{"formula": "Y8TiN6(0001) surface", "sg": "R-3", "xc": "DFT-PBEsol", "surface energy per unit area [J m⁻²]": 1.11}
{"formula": "Gd4SiS3", "sg": "R-3m", "xc": "DFT-r2SCAN", "enthalpy of formation [eV/atom]": -1.89}